First-principles data

CoIr3Si4 (Pm)
functional: PBE
remark: doubtful: it includes the strain energy of another functional's geometry
energy of mixing from IrSi and CoSi in the Pnma structure: 7.348 meV/atom